1. NiSi3As(0001) slab in P-3m1, #164, treated as non-magnetic: r²SCAN surface energy 0.03 J m⁻²
2. Bi3Ba2(011) slab in Immm, #71: GGA-PBE surface energy 0.33 J m⁻²
3. Cu2Pd(01-11) slab in P-3m1, #164: GGA-PBE surface energy 1.25 J m⁻²
4. PtBa(10-12) slab in P63/mmc, #194: r2SCAN+rVV10 surface energy 0.86 J m⁻²
5. Ni2ThB2C(110) slab in I4/mmm, #139, treated as non-magnetic: r²SCAN surface energy 1.77 J m⁻²
6. WAlO4(100) slab in C2/m, #12: r²SCAN surface energy 1.72 J m⁻²
7. Ba2Pt in P63/mmc, (10-11) surface: GGA-PBE (remark: perhaps lowered by a distortion) surface energy 0.13 J m⁻²
8. CdI(10-1) slab in P21/m, #11: r2SCAN+D4 surface energy 0.13 J m⁻²
9. Tl2O in R-3m, (0001) surface: r2SCAN+rVV10 surface energy 0.19 J m⁻²
10. PaON(100) slab in P4/nmm, #129: r²SCAN (remark: perhaps lowered by a distortion) surface energy 1.08 J m⁻²
11. Au2Ca(121) slab in Imma, #74: GGA-PBE surface energy 0.58 J m⁻²
12. PtMg2F2(0001) slab in P-3m1, #164: r²SCAN surface energy 0.05 J m⁻²